Simulation summary

Compound & Case & Method & Remark & Core-level Mo 3d5/2 binding energy (from the Fermi level, calibrated to one measured line) [eV] & Core-level Mo 3d5/2 binding-energy shift (relative to the substrate's own line) [eV] & Initial-state part of the Mo 3d5/2 shift (relative to the substrate's own line) [eV] & Final-state (screening) part of the Mo 3d5/2 shift (relative to the substrate's own line) [eV] \\
\hline
Mo(110)-(2×1) with 0.5 ML of O in threefold hollow sites & surface Mo atom (bonded to 2 O and 10 Mo, and to Cl of the adsorbate; 1.1 Å below the adsorbate-free surface's top heavy atom; one of 2 alike) beside reacted Cl2 (split into 2 × Cl (on Mo)), surface concentration Γ = 0.89 nm⁻² & r²SCAN ΔSCF on r²SCAN+rVV10 geometries & other products may be lower & 228.34 & 0.45 & 0.56 & -0.11 \\